Simulation summary

Q: What does r²SCAN+D3(BJ) give for intermetallic Zr2TiPd3Zn6 (Imm2, #44)?
A: The heat of formation is -0.48 eV atom⁻¹.

Task: estimate the DFT (LDA) result for CsPSO2 (Immm, #71).
Answer: heat of formation -1.79 eV atom⁻¹

Task: estimate the DFT-r2SCAN result for the yttrium palladium silicide YPdSi2 (R-3m, #166).
Answer: heat of formation -0.79 eV atom⁻¹

Task: estimate the optB88-vdW result for Zr3S4Se2 (Cm, #8) (remark: doubtful: it includes the strain energy of another functional's geometry).
Answer: heat of formation -1.65 eV atom⁻¹

Task: estimate the r²SCAN+D3(BJ) result for CuAgS2C2O6F6 (R3, #146).
Answer: heat of formation -1.33 eV atom⁻¹

Q: What does MACE-MPA-0 (machine-learned potential) give for intermetallic PtPdNi4 (F-43m, #216)?
A: The heat of formation is 0.02 eV atom⁻¹.

Q: What does RPA@r²SCAN give for intermetallic TaRh2In (Fm-3m, #225) (remark: doubtful: it includes the strain energy of another functional's geometry)?
A: The heat of formation is -0.45 eV atom⁻¹.

Q: What does DFT-HSE06 give for intermetallic HfZn7 (Fm-3m, #225)?
A: The heat of formation is -0.01 eV atom⁻¹.

Q: What does BEEF-vdW give for the vanadium indium gallium carbide V4InGaC2 (P-6m2, #187)?
A: The heat of formation is -0.43 eV atom⁻¹.

Task: estimate the SCAN result for intermetallic TiPdAg2 (Pmmn, #59) (remark: doubtful: it includes the strain energy of another functional's geometry).
Answer: heat of formation -0.23 eV atom⁻¹

Task: estimate the DFT-PBEsol result for the calcium copper silicide CaCu5Si (P4/mmm, #123).
Answer: heat of formation 0.13 eV atom⁻¹

Task: estimate the MACE-MPA-0 (machine-learned potential) result for the magnesium cadmium zinc oxide Mg2CdZnO4 (P-4m2, #115).
Answer: heat of formation -2.05 eV atom⁻¹